Calculated properties

Rh(Me-amd)(CO) adsorbed on Al/Rh-terminated RhAl(110) (Me-amd: N,N'-dimethylacetamidinate) was studied in rev-vdW-DF2, where its Rh-N bond length within the adsorbate equals 2.13 Å, its Rh-C bond length within the adsorbate equals 1.93 Å and its C-O bond length within the adsorbate equals 1.18 Å.